First-principles data

* hydroxylated wurtzite ZnO(10-10), with 3.0 terminal OH, 3.0 bridging OH and 3.0 H2O per nm², Ti atom (in Cl3Ti; bonded to 3 Cl, and to 2 O of the surface) of the adsorbed product of the step O-H* + TiCl4 → O-TiCl3* + HCl, coverage 0.75 per nm²: r2SCAN on r2SCAN+rVV10 geometries (remark: the product may have lower forms) net Bader charge of the titanium atom in the ground state 2.11 e
* ordered Mg0.75Cd0.25Te in P-43m, F interstitial defect (F_i), chemically ordered alloy: r2SCAN+rVV10 closest fluorine–magnesium distance, charge state +1 1.91 angstrom, closest fluorine–magnesium distance, charge state 0 2.03 angstrom
* amorphous In-Ga-Zn-O (In:Ga:Zn = 1:3:6), metal with a share of the trapped electrons at an O vacancy (charge 0): LAK on r2SCAN geometries (remark: such values missed their lab check, which had only other elements; a learned potential made the glass; some sites may ionize in a larger cell) mean magnitude of the ¹¹⁵In quadrupolar coupling constant C_Q over 5 sites where that atom is In 276 MHz, ¹¹⁵In nuclear quadrupole coupling constant C_Q (absolute value, minimum over 5 indium sites) 185 MHz, upper end of the range of ¹¹⁵In C_Q magnitudes at 5 indium sites 344 MHz, standard deviation (1σ) of the magnitude of the ¹¹⁵In quadrupolar coupling constant C_Q over 5 In sites 64 MHz
* the gas-phase protolysis ZrCl4 + HBr → ZrBrCl3 + HCl: r2SCAN-D4//ωB97X-D3(BJ) (remark: the same calculation in ωB97M-V missed its lab check on transition metals' reaction enthalpies) enthalpy change of the reaction at 298 K 1.5 kJ/mol
* the reaction N2O* → NO* + N* on Ru(0001) precovered with 2.9 CH2CHCH2 per nm², 1.02 nm² cell: rev-vdW-DF2 (remark: this method missed its lab check on clean surfaces' barriers) forward barrier E_a,fwd, referenced to the adsorbed reactant 0.15 eV, reverse activation barrier from the separately adsorbed products 2.19 eV, apparent activation energy relative to the gas-phase reactant -1.41 eV
* amorphous In-Ga-Zn-O (In:Ga:Zn = 3:2:1), O atom (bonded to 4 In and 1 Zn; 3.16 Å from the defect) at an O vacancy holding one H (charge +1; as H on metal; the missing O was bonded to 2 In, 1 Ga and 1 Zn; nearest metals Ga at 1.9 Å, Zn at 2.1 Å, In at 2.3 Å, In at 2.7 Å and In at 3.2 Å): r2SCAN (remark: not checked against measurements; a learned potential made the glass; without the cell's charged background, about 0.2 eV higher per unit of positive charge; with the core hole its sign may differ) initial-state ΔBE(O 1s) vs. the O mean in the defect-free film 0.22 eV, initial-state ΔBE(O 1s) vs. the same atom without the defect 0.04 eV
* gas-phase reaction of RhH(PF3)3 with SiH2Cl2 giving the oxidative-addition product RhH(SiH2Cl)Cl(PF3)3: ωB97X-D3(BJ) entropy of activation at 298 K and 1 bar (singlet pathway, from separated reactants) -200.2 J/(mol K), zero-point vibrational energy contribution to the enthalpy of activation from separated reactants along the singlet path 6.0 kJ/mol
* oxidation of the germanium model compound Ge(GeH3)3–GeH3 at its Ge–Ge bond by the ClO⁻ anion in water, 3 extra explicit waters, c(etchant) = 1 mol/L, oxidation in one step: ωB97M-V/C-PCM//B3LYP-D4 (remark: this method missed its lab check) ΔG of the reactant complex vs. separated reactants (25 °C) 40.5 kJ/mol, Gibbs energy of the transition state relative to the separated reactants (2 Ge-O bonds form, Ge-Ge breaks and O-Cl breaks, 25 °C) 114.7 kJ/mol, G(product complex) − G(separated reactants) at 25 °C -284.7 kJ/mol
* Ti substituting for W at the coincidence interface of tetragonal WSi2(110) with Ti-terminated TiN(111), 0.71 nm² of interface per solute atom, surface cell ratio 4:9, relative rotation 0.2°, residual TiN strain 1.2% / 0.4%: PBEsol (remark: the same calculation in r2SCAN missed its lab check; an idealized interface, with no sites tried inside the TiN; the conductor would break within itself first) Rice-Wang change in cleavage work per impurity atom (negative when embrittling), impurity left on the TiN side of the cleaved interface 2.49 eV
* normal Ga-O bond in the near-interface region of Al2O3 on Al0.25Ga0.75N(0001), 0.1 Å into the amorphous Al2O3 from interface 1, the Ga face, (0001), of Al0.25Ga0.75N against Al2O3, total charge 0, reaction: Ga-O + H2 → Ga-H + H-O: HISS (remark: one path at one site in one model; not checked against measurements) initial-state energy relative to the isolated neutral site and gas-phase H2 1.78 eV, E_TS relative to neutral site + H2(g) 2.61 eV, formation energy of the final state from the neutral site and gas-phase H2 2.14 eV
* alpha-Al2O3, Rh interstitial defect (Rh_i), minimum-energy configuration at every charge state: DD-r2SCAN (remark: not checked against measurements) (+3/+2) thermodynamic transition level above the valence band edge 4.31 eV, pressure coefficient of ε(+3/+2) − E_V -9 meV/GPa, pressure coefficient of the (+3/+2) transition level relative to the conduction band, as depth below the CBM 59 meV/GPa
* Ge(111), H-capped at every top Ge atom, with Br in place of 4.8 H per nm², 1.25 nm^2 surface supercell: r2SCAN+rVV10 mean net atomic charge (Bader) before modification, surface Ge that gains 1 added Br neighbors 0.31 e, mean net atomic charge (Bader) after modification, surface Ge with 1 added Br neighbours 0.40 e, d_bb(Ge–Ge), mean over intact back bonds, before modification, surface Ge bonded to 1 added Br 2.438 angstrom, average length of the unbroken Ge–Ge back bonds after surface modification, for surface Ge atoms with 1 added Br attached 2.440 angstrom